Compound & Space group & System & Method & Result \\
\hline
OsCa₁₅O₁₆ & #123 & - & hybrid DFT (HSE06) & calculated electronic band gap Eg with SOC included 2.89 eV \\
(331) nickel digermanide surface & #225 & no spin & DFT (r2SCAN) & surface energy 0.92 J/m2 \\